Calculated properties

| formula | system | method | CQ(¹⁷O) [MHz] | site spin magnetisation (Voronoi-cell integration) [electrons] |
|---|---|---|---|---|
| baddeleyite-type hafnium oxide | calcium–copper complex (Ca_Hf–Cu_i), charge 0, spin 1/2, about C1 symmetry, nucleus: O with 1 Cu at 1.90 Å, 2 Hf at 2.06 to 2.14 Å and 1 Ca at 2.33 Å, 1.9 Å from the atom with the most spin | r2SCAN on HSE06 geometries | -3.93 | 0.097 |